DFT results

| compound | symmetry | functional | computed energy gap [eV] |
|---|---|---|---|
| indium aluminum arsenide (In3Al2As5) | R3m | evGW0@r2SCAN | 1.10 |